Computed values

- Ga₂ZrBr₆ (P2₁/c, no. 14): r²SCAN+rVV10 weight loss as bromine in the first decomposition step 22.5 %
- TaTe₂Br₆ (P1̄, no. 2): r²SCAN+rVV10 weight loss as bromine in the first decomposition step 8.7 %